DFT results

Re2SiGe (space group P21) by MS0 -> near-Fermi-level density of states (DOS, window half-width ≈ 0.2 eV) 0.677 states/eV per atom
Heusler TiCu2Al by AM05 -> near-Fermi-level density of states (DOS, window half-width ≈ 0.2 eV) 0.421 states/eV per atom, mean Fermi velocity ⟨vF⟩ 4.994 10⁵ m/s, Hill-averaged shear modulus GH 66.17 GPa, VRH Young's modulus 172.6 GPa, elastic stiffness c11 185.9 GPa, elastic stiffness c12 127.4 GPa
BaTiH4 (barium titanium hydride) (space group R-3m, rhombohedral) by HSE06 -> volume per atom 11.6 A^3/atom
Sr2InBiO2Te3 (space group Cm, monoclinic) by HSE12s -> calculated direct band gap 1.128 eV
Bi2S2Te (space group R3m, rhombohedral) by r²SCAN+D3(BJ) -> calculated energy gap 0.93 eV
Fe6Co intermetallic (space group R-3m, rhombohedral) by PBEsol -> formation energy per atom 0.00 eV/atom
LaInAl2O6 (lanthanum indium aluminum oxide) (space group R32, rhombohedral) by LDA -> volume per atom 10.2 A^3/atom
TaRh intermetallic (space group Pnma, orthorhombic) by SCAN (remark: doubtful: it includes the strain energy of another functional's geometry) -> formation energy per atom -0.49 eV/atom
MgAg2GeSe4 (space group Ama2, orthorhombic) by MS1 (remark: doubtful: it includes the strain energy of another functional's geometry) -> formation energy per atom -0.46 eV/atom
Cd2MgZn3S6 (cadmium magnesium zinc sulfide) (space group Pm, monoclinic) by vdW-DF-C09 -> hole effective mass (harmonic mean over directions) 0.479 m_0
Y4Hf3Ti3O18 (yttrium hafnium titanium oxide) (space group Cm, monoclinic) by r²SCAN+rVV10 (remark: doubtful) -> hole effective mass (harmonic mean over directions) 1.418 m_0
α-TeVO4 (space group P21/c), +1.5% biaxial strain in the (100) plane by PBEsol -> magnetic moment per atom 0.17 μB per atom
TiWNi2Si2 (titanium tungsten nickel silicide) (space group P21/m, monoclinic), at a pressure of 7.5 GPa by PET-OMat-S (machine-learned potential) -> volume per atom 12.5 A^3/atom
Nb11Ta (space group Cmmm), at 9 GPa by PBEsol -> volume per atom 16.8 A^3/atom
Ca2ZnNSb (space group P21/m) by MGGAC -> electron band mass 0.67 m_0
Rh2Co intermetallic (space group C2/m, monoclinic), ε_[010] = +0.75%, uniaxial by MACE-MPA-0 (machine-learned potential) -> volume per atom 13.3 A^3/atom